Calculated properties

DFT-PBEsol predicts that tetragonal ZnKCsSe₂ in P4̄m2 has a lowest optical phonon at the zone centre (negative if imaginary) of 33.92 cm⁻¹.

DFT-PBE predicts that wurtzite gallium(III) antimonide (at p = 0.5 GPa) has a lowest optical phonon at the zone centre (negative if imaginary) of 38.03 cm⁻¹.

MACE-MPA-0 (machine-learned potential) gives rhombohedral AlGaLa₂O₆ in R3̄ a lowest optical phonon at the zone centre (negative if imaginary) of 41.67 cm⁻¹.

rev-vdW-DF2 predicts that monoclinic B₃N₂P in Cm has a lowest optical phonon at the zone centre (negative if imaginary) of 301.1 cm⁻¹.

GFN1-xTB (tight binding) predicts that a 2D form of Ge (germanium) has a lowest optical phonon at the zone centre (negative if imaginary) of -85.14 cm⁻¹.

MACE-MPA-0 (machine-learned potential) gives fluorite-type cobalt disilicide in Fm3̄m a lowest optical phonon at the zone centre (negative if imaginary) of 314.4 cm⁻¹.

optB88-vdW predicts that rhombohedral GeS (germanium(II) sulfide) in R3m has a lowest optical phonon at the zone centre (negative if imaginary) of 129.0 cm⁻¹.

rVV10 predicts that trigonal MoW₂S₆ in P3m1 ((0001)-plane biaxial strain: -3%) has a lowest optical phonon at the zone centre (negative if imaginary) of 19.94 cm⁻¹.